Computed values

We ran r²SCAN with HSE06 band edges on a Li atom occupying a Zn lattice site (Li_Zn) in ZnPdF₆ (R3̄) (remark: further charges may be stable) and found that its (0/-) charge transition level above the VBM is 1.12 eV and its (0/-) charge transition level below the CBM is 2.75 eV. When a Li atom occupying a Mg lattice site (Li_Mg) in Ag₂MgGeO₄ (I4̄) is calculated with r²SCAN with HSE06 band edges (remark: further charges may be stable), the (0/-) charge transition level above the VBM is 1.01 eV and the (0/-) charge transition level below the CBM is 0.97 eV. We ran PBE0 on Ti on Zr's site next to a vacancy of O in monoclinic ZrO2 (P21/c) and found that its (3+/2+) charge transition level above the VBM is 0.61 eV, its (2+/+) charge transition level above the VBM is 3.55 eV, its (+/0) charge transition level above the VBM is 4.56 eV and its (0/-) charge transition level above the VBM is 4.80 eV. We ran HSE06 on a native As interstitial (Asᵢ) in HfAs₂O₇ (hafnium pyroarsenate) (P2₁/c) (remark: further charges may be stable) and found that its (-/2-) charge transition level above the VBM is 4.95 eV, its (-/2-) charge transition level below the CBM is 1.29 eV, its (2-/3-) charge transition level above the VBM is 5.79 eV and its (2-/3-) charge transition level below the CBM is 0.45 eV. We ran HSE06 on a native S interstitial (Sᵢ) in CdZn₂S₃ (Cc) and found that its (+/0) charge transition level above the VBM is 0.55 eV and its (+/0) charge transition level below the CBM is 2.27 eV. When the Ge-Mg pair (Ge_Al–Mg_Al) in alpha-aluminium oxide (R3̄c) is calculated with PBE0, the (+/0) charge transition level above the VBM is 0.57 eV and the (0/2-) charge transition level above the VBM is 6.47 eV. We ran HSE06 on a N atom occupying a S lattice site (N_S) in LiTlS (P4/nmm) and found that its (3+/2+) charge transition level above the VBM is 0.48 eV, its (3+/2+) charge transition level below the CBM is 1.03 eV, its (0/-) charge transition level above the VBM is 0.98 eV and its (0/-) charge transition level below the CBM is 0.53 eV. When Hg on Cd's site in MgHgCd2Se4 (I-42m) is calculated with DD-RSH-CAM, the (2+/0) charge transition level above the VBM is 0.09 eV and the (2+/0) charge transition level below the CBM is 2.01 eV.